Calculated properties

| formula | symmetry | functional | result |
|---|---|---|---|
| La<sub>4</sub>ZnAl<sub>2</sub> | R-3m, rhombohedral | DFT-r2SCAN | mean Bader charge (La) 1.01 e; mean Bader charge (Zn) -0.80 e; mean Bader charge (Al) -1.62 e |
| La3PdAg3 | Imm2 | DFT-r2SCAN | mean Bader basin volume (La) 25.5 Å³; mean Bader basin volume (Pd) 24.9 Å³; mean Bader basin volume (Ag) 28.6 Å³ |